Q: What does rev-vdW-DF2 give for an ordered monolayer of the alcohol C4H10O (R-OH → RO* + ½ H2, R = butyl) on bare Al(111) (4.84 molecules per nm², 1 per cell) (remark: this kind of calculation missed its lab check; such changes were mostly too negative; a thicker slab binds a little more weakly)?
A: The work function change upon coating is -1.65 eV.